First-principles data

We ran DFT-r2SCAN on TcFeRuSi [F-43m, no. 216] and found that its largest atom-resolved magnetic moment is 2.92 μB, its Js is 0.00 T, its magnitude of the spin polarisation P at the Fermi energy is 0.00 % and its energy of the lowest non-ferromagnetic order relative to the ferromagnetic state is -22 meV per magnetic atom.
When VAsO4 [P2_1/c, no. 14] is calculated with r²SCAN+U, the B0 is 79 GPa.
When Co3O2F4 [P2_1, no. 4] is calculated with a study of an altermagnet's splitting in HSE06 (with r²SCAN's k-mesh correction) (remark: from a coarse k-mesh), the average altermagnetic spin splitting (HSE06) is 0.041 eV.
When Cr3Ni2C [P4_132, no. 213] is calculated with DFT-r2SCAN, the largest atom-resolved magnetic moment is 1.99 μB, the Js is 0.00 T, the magnitude of the spin polarisation P at the Fermi energy is 0.00 % and the energy of the lowest non-ferromagnetic order relative to the ferromagnetic state is -125 meV per magnetic atom.
When Ir2WO7 [P2_1/c, no. 14] is calculated with r²SCAN+rVV10 (remark: the magnetic order is undecided), the magnetization M is 0.0 Bohr magnetons per atom.
When Ti3O4 [Pmmm, no. 47] is calculated with r²SCAN+U, the B0 is 172 GPa.
We ran DFT-HSE06 on La2Tc3O9 [P-3c1, no. 165] and found that its volume is 13 Å³ per atom.
When CO2 (carbon dioxide) [P2_12_12_1, no. 19] is calculated with optB86b-vdW, the magnetization M is 0.0 Bohr magnetons per atom.